Task: estimate the DFT-HSE06 result for the barium erbium oxide Ba3Er2O6 (space group #12) (remark: 4f levels left out).
Answer: computed lowest direct bandgap 4.03 eV

Q: What does a learned potential, on a structure that the potential relaxed and DFT didn't give for NaLu2HF6 (space group #174)?
A: The equilibrium volume V_0 from ML force field relaxation only (no DFT relaxation) is 11.72 A^3/atom, the E_f (MLIP energy and geometry, not DFT-relaxed) is -3.621 eV per atom and the MLIP energy above competing phases (MLIP-relaxed structure, no DFT relaxation) is 33 meV/atom.

Q: What does r²SCAN+rVV10 give for MnZrN (space group P4/mmm)?
A: The largest local moment is 3.72 μB, the μ_0M is 0.43 T, the magnitude of the spin polarization at the Fermi level is 31 % and the energy by which FM order is favored over the best competing order is -134 meV per magnetic atom.

Task: estimate the DFT-r2SCAN result for FeRh5 intermetallic (space group #164).
Answer: ρ 11.65 g/cm^3, cohesive energy E_c 5.33 eV per atom and N(E_F) 1.134 per eV per atom

Task: estimate the DFT-r2SCAN result for the copper oxide CuO (space group #180).
Answer: ΔE_f -0.68 eV per atom
Measurements on CuO (tenorite, C2/c) find a formation enthalpy of -37.6 kcal/mol (298 K).

Q: What does r²SCAN+U give for the nickel manganese platinum oxide NiMn2PtO6 (space group #65)?
A: The bulk modulus is 191 GPa.

Task: estimate the DFT-PBE result for the cesium samarium telluride CsSmTe2 (space group #166).
Answer: volume per atom 41.4 A^3/atom

Q: What does r²SCAN+rVV10 give for MnU2O2Te2 (space group P-4m2)?
A: The volume per atom is 22.1 A^3/atom.